Calculated properties

Formula; Space group; Case; Functional; Remark; Surface energy per unit area [J m-2]
Au3AgSn3; R-3; (10-11) surface, 12.9 Å film; LDA; doubtful: it includes the strain energy of another functional's geometry; 0.78
(1 0 0) orthorhombic AuTa₅ surface; #65; 5.1 Å thick layer; HSE06; doubtful: it includes the strain energy of another functional's geometry; 2.77
(0 0 1) monoclinic Nb₁₀Ti surface; #12; 6.2 Å thick layer; r2SCAN; -; 2.54
CdHgTe2; P3m1; (11-20) surface, 6.9 Å film; PBEsol; -; 0.20
(1 0 0) orthorhombic AgIrMoW surface; #51; 8.9 Å thick layer; PET-OMat-S (machine-learned potential); -; 1.86
(0 0 1) monoclinic N₂TiZr₂ surface; #12; 11.3 Å thick layer; SevenNet-l3i5 (machine-learned potential); -; 1.35
(112̄0) rhombohedral CdCs₂K₂P₂ surface; #166; 11.5 Å thick layer; PBEsol; -; 0.25
CdZnS2; Pmn21; (100) surface, 5.9 Å film; r2SCAN; -; 0.46
NbNi2Si2; I4/mmm; (100) surface, 5.4 Å film; PET-OMat-S (machine-learned potential); -; 2.19
(0 0 1) orthorhombic europium dihydride surface; #62; 10.4 Å thick layer; PBEsol+SOC; -; 0.86
TiNbFe4; P-3m1; (10-10) surface, 12.1 Å film; r2SCAN; doubtful: it includes the strain energy of another functional's geometry; 2.50
(0 1 0) monoclinic BeCd₂MgTe₄ surface; #8; 11.0 Å thick layer; BLYP; doubtful: it includes the strain energy of another functional's geometry; 0.09
(1 1 0) tetragonal Se₄Ti₅ surface; #87; 13.6 Å thick layer; PET-OMAD-S (machine-learned potential); -; 0.65
(0 0 1) tetragonal dibarium germanate surface; #139; 12.9 Å thick layer; PBEsol; -; 0.36
(1 1 0) tetragonal CoNi₂Pd surface; #123; 9.1 Å thick layer; EAM (force field); -; 1.76
SrReO3; C2/m; (110) surface, 15.6 Å film; r2SCAN; -; 0.87